## non-crystalline In–Ga–Zn oxide with [In]:[Ga]:[Zn] = 4:1:1, In atom (with a share of the trapped electrons; neighbours O at 2.06, 2.20, 2.25 and 2.38 Å; nearest metal In at 2.92 Å; 1.62 Å from the defect) at an O vacancy holding one H (charge -1; as H on metal; the missing O was bonded to 3 In and 1 Ga; nearest metals In at 1.6 Å, In at 1.7 Å, In at 2.5 Å, In at 3.3 Å and In at 3.4 Å)
LAK on r2SCAN geometries results
remark: such values missed their lab check, which had only other elements; a learned potential made the glass; it may ionize in a larger cell; metals trap two of the electrons, and in HSE06 such forms are almost never as stable as charge +1
¹¹⁵In nuclear quadrupole coupling constant (C_Q): -279 MHz
EFG tensor asymmetry: 0.34

## non-crystalline In–Ga–Zn oxide with [In]:[Ga]:[Zn] = 3:2:1, In atom (bonded to 5 O; 3.48 Å from the defect) at an O vacancy holding one H (charge -1; as H on metal; the missing O was bonded to 2 In, 1 Ga and 1 Zn; nearest metals Ga at 2.1 Å, In at 2.1 Å, Zn at 2.4 Å, In at 2.5 Å and In at 3.6 Å)
HSE06 on r2SCAN geometries results
remark: such values missed their lab check, which had only other elements; a learned potential made the glass; metals trap two of the electrons, and in HSE06 such forms are almost never as stable as charge +1; includes a lasting rearrangement of the glass
¹¹⁵In nuclear quadrupole coupling constant (C_Q): -232 MHz

## low-density a-InGaZnO4 model with ρ = 5.24 g·cm⁻³, In atom (bonded to 5 O at 2.07 to 2.26 Å), undefected host, quenched structure no. 5
r2SCAN meta-GGA results
remark: such values missed their lab check, which had only other elements; a learned potential made the glass
¹¹⁵In nuclear quadrupole coupling constant (C_Q): 206 MHz
EFG tensor asymmetry: 0.87

## non-crystalline In–Ga–Zn oxide with [In]:[Ga]:[Zn] = 5:1:6, In atom (bonded to 5 O; to 6 O without the defect; 2.45 Å from the defect) at an O vacancy (charge +2; the missing O was bonded to 3 In and 1 Zn; nearest metals In at 2.4 Å, In at 2.5 Å, Zn at 2.7 Å, In at 2.9 Å and Zn at 3.1 Å)
HSE06 on r2SCAN geometries results
remark: such values missed their lab check, which had only other elements; a learned potential made the glass
¹¹⁵In nuclear quadrupole coupling constant (C_Q): 288 MHz

## amorphous In-Zn-O with In:Zn = 5:1, In atom (bonded to 6 O at 2.04 to 2.42 Å), undefected host, quenched structure no. 1
r2SCAN meta-GGA results
remark: such values missed their lab check, which had only other elements; a learned potential made the glass
¹¹⁵In nuclear quadrupole coupling constant (C_Q): 254 MHz
EFG tensor asymmetry: 0.66

## amorphous In-Zn-O with In:Zn = 2:1, In atom (with a share of the trapped electrons; neighbours O at 2.14, 2.14, 2.16 and 2.16 Å; nearest metal In at 2.80 Å; 3.5 Å from the defect) at interstitial H (charge -1; as a hydroxyl; nearest metals In at 2.5 Å, In at 2.8 Å, In at 2.8 Å, In at 3.1 Å and In at 3.4 Å)
r2SCAN meta-GGA results
remark: such values missed their lab check, which had only other elements; a learned potential made the glass; metals trap two of the electrons, and in HSE06 such forms are almost never as stable as charge +1; includes a lasting rearrangement of the glass; the sign means little, as η is near 1
¹¹⁵In nuclear quadrupole coupling constant (C_Q): -168 MHz
EFG tensor asymmetry: 0.93

## non-crystalline In–Ga–Zn oxide with [In]:[Ga]:[Zn] = 2:2:1, In atom (bonded to 6 O; 3.36 Å from the defect) at interstitial H (charge -1; as H on metal; nearest metals Zn at 1.8 Å, In at 1.8 Å, Ga at 2.5 Å, Ga at 3.1 Å and In at 3.2 Å)
LAK on r2SCAN geometries results
remark: such values missed their lab check, which had only other elements; a learned potential made the glass; usually not the lowest form at this charge
¹¹⁵In nuclear quadrupole coupling constant (C_Q): 128 MHz

## amorphous In-Ga oxide (In:Ga = 1:1), In atom (bonded to 5 O; to 6 O without the defect; 3.40 Å from the defect) at interstitial H (charge -1; as H on metal; nearest metals Ga at 1.8 Å, In at 2.0 Å, In at 2.7 Å, In at 3.1 Å and In at 3.4 Å)
HSE06 on r2SCAN geometries results
remark: such values missed their lab check, which had only other elements; a learned potential made the glass; usually not the lowest form at this charge; includes a lasting rearrangement of the glass
¹¹⁵In nuclear quadrupole coupling constant (C_Q): 212 MHz

## amorphous In2O3, In atom (bonded to 6 O at 2.13 to 2.29 Å), defect-free, quenched sample 2
HSE06 on r2SCAN geometries results
remark: such values missed their lab check, which had only other elements; a learned potential made the glass
¹¹⁵In nuclear quadrupole coupling constant (C_Q): -213 MHz

## amorphous In-Ga-Zn oxide (In:Ga:Zn = 2:1:1), In atom (bonded to 6 O at 2.14 to 2.28 Å), defect-free, quenched sample 5
HSE06 on r2SCAN geometries results
remark: such values missed their lab check, which had only other elements; a learned potential made the glass
¹¹⁵In nuclear quadrupole coupling constant (C_Q): 150 MHz

## non-crystalline In–Ga–Zn oxide with [In]:[Ga]:[Zn] = 5:1:3, In atom (bonded to 5 O; 3.98 Å from the defect) at an O vacancy (charge 0; the missing O was bonded to 1 Ga and 2 Zn; nearest metals Ga at 1.6 Å, Zn at 1.7 Å, Zn at 1.7 Å, Zn at 3.0 Å and Zn at 3.2 Å)
HSE06 on r2SCAN geometries results
remark: such values missed their lab check, which had only other elements; a learned potential made the glass
¹¹⁵In nuclear quadrupole coupling constant (C_Q): -221 MHz

## non-crystalline In–Ga–Zn oxide with [In]:[Ga]:[Zn] = 3:1:2, In atom (bonded to 6 O; 2.79 Å from the defect) at an O vacancy holding one H (charge -1; as H on metal; the missing O was bonded to 3 In and 1 Zn; nearest metals In at 1.7 Å, In at 2.1 Å, In at 2.5 Å, In at 2.7 Å and Zn at 3.7 Å)
r2SCAN meta-GGA results
remark: such values missed their lab check, which had only other elements; a learned potential made the glass; it may ionize in a larger cell; metals trap two of the electrons, and in HSE06 such forms are almost never as stable as charge +1
¹¹⁵In nuclear quadrupole coupling constant (C_Q): -175 MHz
EFG tensor asymmetry: 0.53